DFT results

C3H5F6FeN4O3P (P-1) by r2SCAN+rVV10 → mean Bader charge (Fe) 1.23 e, mean Bader charge (C) 0.39 e, mean Bader charge (P) 4.00 e, mean Bader charge (O) -0.34 e, mean Bader charge (N) -0.19 e, mean Bader charge (H) 0.07 e
SrCa3Ag (P2_1/m) by r2SCAN → mean Bader charge (Sr) 0.93 e, mean Bader charge (Ca) 0.66 e, mean Bader charge (Ag) -2.90 e
Sc3AuZn2 (P4/mmm) by r2SCAN → mean Bader charge (Sc) 1.52 e, mean Bader charge (Au) -1.79 e, mean Bader charge (Zn) -1.38 e
LaPt6Ge3Si (P-6m2) by r2SCAN → mean Bader charge (La) 1.64 e, mean Bader charge (Pt) -0.69 e, mean Bader charge (Ge) 0.46 e, mean Bader charge (Si) 1.14 e
RbIn(SeO3)2 (Pnma) by r2SCAN → mean Bader charge (Rb) 0.90 e, mean Bader charge (In) 2.05 e, mean Bader charge (Se) 2.03 e, mean Bader charge (O) -1.17 e
Ba6AgAu (R-3) by r2SCAN → mean Bader charge (Ba) 0.63 e, mean Bader charge (Ag) -1.77 e, mean Bader charge (Au) -1.98 e
Nb3Br7Cl (P3m1) by r2SCAN+rVV10 → mean Bader charge (Nb) 1.47 e, mean Bader charge (Br) -0.54 e, mean Bader charge (Cl) -0.61 e
Pd2Zn (P2/m) by r2SCAN → mean Bader charge (Pd) -0.26 e, mean Bader charge (Zn) 0.52 e